{"formula": "Zn3V2O8", "sg": "Cmce", "xc": "r2SCAN0", "remark": "without LO-TO splitting", "highest-frequency Γ mode without LO–TO splitting [1/cm]": 952}
{"formula": "orthorhombic NaAuGe (sodium gold germanide)", "sg": "Pnma, No. 62", "xc": "DFT-r2SCAN", "net spin moment [Bohr magnetons per atom]": 0.00}
{"formula": "orthorhombic NdSb2 (neodymium antimonide)", "sg": "Cmce, No. 64", "case": "(1 0 0) surface", "xc": "r2SCAN+rVV10", "surface energy σ [J m-2]": 0.86}
{"formula": "rhombohedral Ca4TeSe3", "sg": "R3m, No. 160", "xc": "r2SCAN+rVV10, from the elastic constants", "longitudinal elastic wave velocity of the polycrystalline aggregate [km/s]": 3.61, "transverse elastic wave velocity v_t of the polycrystalline material [km/s]": 1.12, "elastic Debye temperature [K]": 109}
{"formula": "Ag2MgSiSe4", "sg": "I-4", "xc": "r2SCAN+rVV10", "incompressibility [GPa]": 55}
{"formula": "rosiaite (PbSb2O6)", "xc": "evGW0 from r2SCAN", "evGW0 direct band gap [eV]": 4.67}
{"formula": "monoclinic Bi2NiMnO6 (bismuth nickel manganese oxide)", "sg": "P2_1/c, No. 14", "xc": "Meep, on r2SCAN with the gap of HSE06", "365 nm extinction ratio as a wire-grid polarizer [dB]": 18.3, "pass-axis transmittance of the wire grid at 365 nm [%]": 72}
{"formula": "trigonal MgZn2N2 (magnesium zinc nitride)", "sg": "P-3m1, No. 164", "xc": "DFT-r2SCAN", "ω_max(Γ) without LO-TO splitting [1/cm]": 444, "lowest optical phonon frequency [1/cm]": 146, "phonon ω_rms [1/cm]": 290}
{"formula": "monoclinic Y2ZnO4 (yttrium zinc oxide)", "sg": "C2/m, No. 12", "xc": "r2SCANh", "ε_inf": 3.61, "wavenumber of the lowest optical phonon at the Γ point [1/cm]": 57, "maximum phonon frequency ω_max at Γ (with NAC) [1/cm]": 758}
{"formula": "hexagonal Zr6OsSb2 (zirconium osmium antimonide)", "sg": "P-62m, No. 189", "xc": "Ziman's formula (on r2SCAN's electron-phonon coupling, with PBEsol's spin-orbit correction)", "relative increase in electron-phonon resistivity with temperature at room temperature in r²SCAN (spin-orbit correction included, if any) [% per K]": 0.345}
{"formula": "orthorhombic CuMg2CoN2 (copper magnesium cobalt nitride)", "sg": "Pmmm, No. 47", "xc": "DFT-r2SCAN", "maximum local magnetic moment [μ_B]": 1.37, "μ_0M_s [T]": 0.00, "spin polarization ratio at the Fermi energy (absolute value) [%]": 0.00, "FM stabilisation energy against the most favourable competing order [meV per magnetic atom]": -231}
{"formula": "trigonal Mg3Ge2O9H4", "sg": "P31m, No. 157", "xc": "TASK", "calculated E_g,dir^TASK − E_g,fund^TASK [eV]": 0.00}
{"formula": "orthorhombic Sc5Sb4Se", "sg": "Immm, No. 71", "xc": "DFT-r2SCAN", "G-modulus [GPa]": 45, "modulus of elasticity [GPa]": 111}
{"formula": "Mn2Co21B6", "sg": "Fm-3m", "xc": "DFT-r2SCAN", "enthalpy of formation [eV/atom]": -0.11}
{"formula": "tetragonal PbZrO4 (lead zirconium oxide)", "sg": "P-42_1m, No. 113", "xc": "G₀W₀@r2SCAN (with r2SCAN's spin-orbit coupling added)", "calculated smallest direct gap from G0W0 with spin-orbit coupling [eV]": 2.59, "calculated E_g,dir − E_g (G0W0+SOC) [eV]": 0.03}
{"formula": "Chevrel phase Mo6LiSe8", "sg": "R-3, No. 148", "xc": "DFT-r2SCAN", "G-modulus [GPa]": 11, "modulus of elasticity [GPa]": 30}
{"formula": "rhombohedral intermetallic Ti3Nb3Sn2(10-10)", "sg": "R32, No. 155", "xc": "DFT-r2SCAN", "surface energy σ [J m-2]": 1.85}
{"formula": "orthorhombic PrRe2Si2 (praseodymium rhenium silicide)", "sg": "Imma, No. 74", "xc": "DFT-r2SCAN", "remark": "4f moments left out", "net spin moment [Bohr magnetons per atom]": 0.00}
{"formula": "orthorhombic intermetallic Cu6AgGa6", "sg": "Immm, No. 71", "xc": "DFT-r2SCAN", "ρ_calc [g cm⁻³]": 8.26, "decomposition energy (negative if stable) [meV atom⁻¹]": 45, "crystal binding energy relative to isolated atoms [eV/atom]": 3.39, "electronic density of states at the Fermi level N(E_F) [per eV per atom]": 0.28}
{"formula": "double perovskite UNiSr2O6(1 1 1)", "xc": "r2SCAN+U", "surface energy σ [J m-2]": 1.09}
{"formula": "tetragonal HfTiN2 (hafnium titanium nitride)", "sg": "P4/mmm, No. 123", "xc": "r2SCAN+rVV10, for the best-conducting or the mean polarisation", "energy of the lowest-lying plasmon mode for the most conducting or the mean polarization [eV]": 2.91}
{"formula": "rhombohedral Zn3BeS4 (zinc beryllium sulfide)", "sg": "R3m, No. 160", "xc": "DD-r2SCANH with spin-orbit coupling", "DD-r2SCANH minimum direct gap minus fundamental gap [eV]": 0.00}
{"formula": "orthorhombic NiYO3 perovskite", "xc": "DFT-r2SCAN", "volume [Å³ per atom]": 10.5}
{"formula": "Ga4AsP3", "sg": "P-43m", "xc": "DFT-HSE06", "calculated smallest direct band-gap energy E_g,dir [eV]": 1.94}
{"formula": "MgMnB2O5", "sg": "P-1", "xc": "r2SCAN+U", "net spin moment [Bohr magnetons per atom]": 0.00}
{"formula": "orthorhombic LaBO3", "sg": "Pnma, No. 62", "xc": "strained cells' levels (r2SCAN, without spin-orbit coupling)", "deformation potential Ξ of the conduction band [eV]": 3.9}
{"formula": "orthorhombic La4CO3", "sg": "Cmmm, No. 65", "xc": "DFT-r2SCAN", "ρ_calc [g cm⁻³]": 7.07, "decomposition energy (negative if stable) [meV atom⁻¹]": 7, "crystal binding energy relative to isolated atoms [eV/atom]": 6.38, "electronic density of states at the Fermi level N(E_F) [per eV per atom]": 0.32}
{"formula": "monoclinic Sn5Se4 (tin selenide)", "sg": "P2_1/c, No. 14", "xc": "r2SCAN+rVV10", "volume [Å³ per atom]": 28.8}
{"formula": "orthorhombic Ba3BP3O12", "sg": "Ibca, No. 73", "xc": "PBE0", "calculated energy gap [eV]": 7.63}
{"formula": "ZnO (zinc oxide)", "xc": "HISS", "calculated bandgap energy E_g from HISS [eV]": 3.45, "calculated excess of the smallest direct bandgap over the fundamental bandgap at the HISS level [eV]": 0.00, "measured": "band gap 3.4 eV (298 K)"}
{"formula": "triclinic Ni3ZnB4O10", "sg": "P1, No. 1", "xc": "r2SCAN+U, with HSE06's ε∞", "maximum thickness-extensional electromechanical coupling k_t² [%]": 1.3, "g_33,max [mV m/N]": 62.6, "max. harvester FoM e31,f²/ε [GPa]": 6.0, "k²_max (thickness-shear mode) [%]": 4.7}
{"formula": "rhombohedral CaHgO2 (calcium mercury oxide)", "sg": "R-3m, No. 166", "xc": "r2SCAN+rVV10", "net spin moment [Bohr magnetons per atom]": 0.00}